At the r2SCAN meta-GGA level, Ga2InAu2 (space group P6_3/mmc, no. 194) shows a density of 10.67 g/cm³, an energy above competing phases of -18 meV/atom, a cohesive energy of 3.23 eV/atom and a states at Fermi level of 0.32 per eV per atom.
According to r2SCAN meta-GGA, Fe4ZrY (space group F-43m, no. 216) has a computed band gap of 0.00 eV.
According to r2SCAN meta-GGA, LuMoC2 (space group R-3m) has a bulk modulus of 242 GPa.
At the r2SCAN, of the electrons alone, at long wavelengths level, In3GaO6 (space group R-3) shows a birefringence of 0.030 and a refractive index of 2.058.
According to r2SCAN meta-GGA, Al2Ca3O6 (space group R3c, no. 161) (temperature: 300) has a lattice thermal conductivity in its best direction at 300 K by the Boltzmann equation in r2SCAN of 1.62 W/(m K), a mean lattice thermal conductivity with one isotope of each element at 300 K by the Boltzmann equation in r2SCAN of 1.55 W/(m K), a share of the heat-carrying phonons' scattering that is by four-phonon collisions at 300 K by the Boltzmann equation in r2SCAN of 20.4 %, a free path beyond which half of the heat is carried at 300 K by the Boltzmann equation in r2SCAN of 7.9 nm, a lattice thermal conductivity along a at 300 K by the Boltzmann equation in r2SCAN of 1.51 W/(m K) and a lattice thermal conductivity along b at 300 K by the Boltzmann equation in r2SCAN of 1.51 W/(m K).
At the Boltzmann equation in r2SCAN+U, with O's mass set to 64 level, MgVO3 (space group Cmcm) (temperature: 300, mass of: O, mass: 64.0) (remark: without scattering by spins) shows a mean lattice thermal conductivity at 300 K by the Boltzmann equation in r2SCAN+U, with one element's mass changed of 8.19 W/(m K), a lattice thermal conductivity in its best direction at 300 K by the Boltzmann equation in r2SCAN+U, with one element's mass changed of 10.03 W/(m K), a lattice thermal conductivity in its worst direction at 300 K by the Boltzmann equation in r2SCAN+U, with one element's mass changed of 6.48 W/(m K), a ratio of the best direction's lattice thermal conductivity to the worst's at 300 K by the Boltzmann equation in r2SCAN+U, with one element's mass changed of 1.55, a mean lattice thermal conductivity with one isotope of each element at 300 K by the Boltzmann equation in r2SCAN+U, with one element's mass changed of 8.23 W/(m K) and a lattice thermal conductivity along a at 300 K by the Boltzmann equation in r2SCAN+U, with one element's mass changed of 8.05 W/(m K).
At the r2SCAN meta-GGA level, the (010) surface of Li3MgAu2 (space group C2/m) shows a work function of 3.24 eV.
According to HSE06 hybrid DFT, Al3LuC3 (space group P6_3/mmc, no. 194) has a net magnetic moment of 0.00 μB per atom.